Calculated properties

[DFT-r2SCAN] Ca2Sn4Sr (#15): density of states at the Fermi energy = 0.20 per eV per atom
[DFT-r2SCAN] KPb2IO6 (P21/c): electron mass parallel to the b-axis = 0.90 mₑ, effective electron mass along c* = 1.2 mₑ, effective electron mass in the a direction = 6.9 mₑ
[DFT-HSE06] C18H15Cl2NO3 (#2): calculated band gap = 3.27 eV
[DFT-r2SCAN] IrTi3Zr2 (#166): average volume of zirconium atoms by Bader partitioning = 18.5 Å3, average volume of titanium atoms by Bader partitioning = 14.5 Å3, average volume of iridium atoms by Bader partitioning = 29.4 Å3